Computed values

| compound | space group | functional | remark | enthalpy of formation [eV per atom] | observed |
|---|---|---|---|---|---|
| cubic W₆IrAl | Pm3̄, no. 200 | PET-OMat-S (machine-learned potential) | - | -0.07 | - |
| orthorhombic Zr₄AuCu | Cmmm, no. 65 | HSE06 | - | -0.29 | - |
| tetragonal ordered In₀.₅Al₀.₅P₀.₂₅As₀.₇₅ | P4̄m2, no. 115 | PBEsol | - | -0.31 | - |
| tetragonal NbVCo₂Sb₂ | P4̄m2, no. 115 | PBEsol | - | -0.25 | - |
| Mg6Bi2N | Fm-3m | PET-OMAD-S (machine-learned potential) | - | -0.36 | - |
| tetragonal KAlTe₂ | I4̄2d, no. 122 | r2SCAN | - | -0.93 | - |
| CdZn6S7 | R3m | MACE-MPA-0 (machine-learned potential) | - | -0.78 | - |
| trigonal CGe₄Si | P3m1, no. 156 | LDA | doubtful: it includes the strain energy of another functional's geometry | 0.43 | - |
| triclinic HfScAu₈Zn₂ | P1̄, no. 2 | PBEsol | - | -0.45 | - |
| tetragonal CdY₂ScC | P4/mmm, no. 123 | HSE06 | - | -0.51 | - |
| Ti2NAs | R3m | HSE06 | - | -1.37 | - |
| tetragonal KMgP | P4/nmm, no. 129 | PBEsol | - | -0.66 | - |
| tetragonal Pt₃Zn | P4/mmm, no. 123 | r2SCAN | - | -0.31 | - |
| tetragonal Hf₂TaWC₄ | I4/mmm, no. 139 | PBEsol | - | -0.65 | - |
| orthorhombic Ba₃La | Pmm2, no. 25 | LDA | - | 0.15 | - |
| tetragonal MgC₂ | P4₂/mnm, no. 136 | RPA@r²SCAN | - | 0.20 | formation enthalpy = 21 kcal/mol (298 K) |
| monoclinic BaGaH₅ | P2₁, no. 4 | PBEsol | - | -0.29 | - |
| trigonal TiSn₂S₅Se | P3m1, no. 156 | optB88-vdW | - | -0.80 | - |
| orthorhombic BaAl₂S₄ | Cccm, no. 66 | MS0 | doubtful: it includes the strain energy of another functional's geometry | -1.71 | - |
| tetragonal CaRhSi₃ | I4mm, no. 107 | BEEF-vdW | - | -0.55 | - |
| LiLa2TaS4O2 | P1 | PBEsol | - | -2.19 | - |
| tetragonal Zr₄TiGa | P4/mmm, no. 123 | r2SCAN | - | -0.15 | - |
| orthorhombic PbSi₄C₅ | Imm2, no. 44 | HSE06 | - | 0.14 | - |
| tetragonal ordered TiPtAuIn₀.₅Al₀.₅ | P4̄m2, no. 115 | rMS-RPBEl | - | -0.69 | - |
| tetragonal SrSnO₃ | - | HSE06 | - | -2.27 | - |
| CaPbWO6 | P312 | PBEsol | - | -1.96 | - |
| monoclinic Bi₃SbSSeTe₄ | Cm, no. 8 | r²SCAN+D3(BJ) | - | -0.26 | - |
| orthorhombic TlInZnSiTe₄ | I222, no. 23 | HSE06 | - | -0.32 | - |
| cubic ordered Y₃Al₀.₅Ga₀.₅N | Fm3̄m, no. 225 | optB86b-vdW | - | -1.09 | - |
| tetragonal LaCoGe₃ | I4mm, no. 107 | MS1 | doubtful: it includes the strain energy of another functional's geometry | -0.66 | - |
| Mg4HgZnO6 | P-3m1 | LDA | - | -2.33 | - |
| rhombohedral ScInTe₂ | R3̄m, no. 166 | BEEF-vdW | - | -0.87 | - |